Simulation summary

cobalt pyroborate (Co2B2O5) (space group P-1) by r2SCAN -> ρ 4.20 g/cm3, signed distance to the hull of all other phases (positive above) 56 meV/atom
Fe1 La1 Ru1 Si2 (space group I-4m2) by r2SCAN -> ρ 6.74 g/cm3, atomisation energy per atom 5.52 eV/atom, N(EF) 0.57 per eV per atom
P4N3Cl11 (space group P1) by r²SCAN+D4 -> ρ 2.02 g/cm3
Fe2 Mn1 Si1 (space group P4/mmm) by PBE -> ρ 7.07 g/cm3, signed distance to the hull of all other phases (positive above) 81 meV/atom, atomisation energy per atom 4.82 eV/atom, N(EF) 0.88 per eV per atom
H6 Li3 Mn1 (space group R3) by r2SCAN -> ρ 1.71 g/cm3, signed distance to the hull of all other phases (positive above) 33 meV/atom, atomisation energy per atom 2.46 eV/atom
inverse spinel magnesium ferrite (space group Imma) by r²SCAN+U -> ρ 4.52 g/cm3, signed distance to the hull of all other phases (positive above) -20 meV/atom; vs measured: MgFe2O4 (cubic, Fd-3m): density 4.52 g/cm³
BaRh2B2C (space group I4/mmm) by r2SCAN -> ρ 7.60 g/cm3, signed distance to the hull of all other phases (positive above) 225 meV/atom, atomisation energy per atom 5.74 eV/atom, N(EF) 0.66 per eV per atom
Hg3 S10 Sr7 (space group Pm) by r2SCAN -> ρ 4.72 g/cm3, signed distance to the hull of all other phases (positive above) 59 meV/atom, atomisation energy per atom 3.91 eV/atom
BaGa2Ge2O8 (space group P21/c) by r²SCAN+rVV10 -> ρ 4.54 g/cm3, signed distance to the hull of all other phases (positive above) 12 meV/atom, atomisation energy per atom 5.26 eV/atom
ordered CsI0.8Br0.2 (space group I4/m) by r²SCAN+rVV10 -> ρ 3.81 g/cm3, atomisation energy per atom 2.93 eV/atom
Au2 I5 Rb3 (space group C2/m) by PBE -> ρ 3.01 g/cm3, atomisation energy per atom 2.41 eV/atom
Ge1 Na1 O5 Os1 (space group C2/c) by r2SCAN -> ρ 6.27 g/cm3, signed distance to the hull of all other phases (positive above) -2 meV/atom, atomisation energy per atom 5.00 eV/atom
Be12 Mn1 (space group I4/mmm) by r²SCAN+rVV10 -> ρ 2.54 g/cm3, signed distance to the hull of all other phases (positive above) 9 meV/atom, atomisation energy per atom 3.91 eV/atom, N(EF) 0.18 per eV per atom; vs measured: density 2.4 g/cm³ (298 K)
B4 Li1 O8 Sm1 (space group P2_12_12) by r²SCAN+rVV10 -> ρ 3.79 g/cm3, signed distance to the hull of all other phases (positive above) 82 meV/atom
B4 S4 V5 (space group Pm) by PBE -> ρ 4.61 g/cm3, atomisation energy per atom 5.73 eV/atom, N(EF) 0.47 per eV per atom
Ca1 Mg1 Pt2 (space group Fm-3m) by r2SCAN -> ρ 10.38 g/cm3, atomisation energy per atom 4.58 eV/atom, N(EF) 0.345 per eV per atom